compound & case & functional & Si-Ge bond length of the newly formed bond in the product [Å] & Cl-Ga bond length of the newly formed bond in the product [Å] \\
\hline
otherwise H-passivated Ge(001)-2×1 surface & reaction SiHCl3(g) → SiHCl2* + Cl* (dissociative adsorption; SiHCl2 goes to the Ge atom and Cl to the Ga atom) at the two atoms of one dimer (bare Ge and bare Ga), 2.56 nm² surface cell & r2SCAN+rVV10 & 2.37 & 2.18 \\